DFT results

TiSi2 (titanium disilicide) (Fddd, #70), freestanding 2.98 nm thick membrane with (001) surface orientation, made, with a the shortest axis and c the longest, 14 atomic layers, with 5.1 H atoms/nm² adsorbed in an ordered layer on the top face, 300 K, current along [100] by PBEsol on rescaled r2SCAN geometries (remark: not checked against measurements) => width-normalised ballistic conductance for a chemical potential shift of -0.2 eV 24.1 G₀/nm, width-normalised ballistic conductance for a chemical potential shift of -0.1 eV 22.7 G₀/nm, width-normalised ballistic conductance for a chemical potential shift of +0.1 eV 19.3 G₀/nm, width-normalised ballistic conductance for a chemical potential shift of +0.2 eV 19.0 G₀/nm